{"formula": "alpha-cristobalite SiO2 (101) surface, single silanol coverage 4.9 /nm²", "case": "reaction O-SiH2(NEt2)* + H2O + H2O → O-SiH2(OH)* + HNEt2 + H2O (co-reactant's ligand exchange; following O-H* + SiH2(NEt2)2 → O-SiH2(NEt2)* + HNEt2; the grafted Si is bonded to one O of the surface), in-plane supercell area 1.63 nm²", "xc": "RPBE//r2SCAN+rVV10", "remark": "r2SCAN+rVV10 missed its lab check on barriers; a higher saddle may lie on the way", "activation barrier (from the adsorbed state) [eV]": 1.21, "transition-state energy (relative to the separated reactants) [eV]": 0.62, "reverse barrier (from an intermediate) [eV]": 0.96}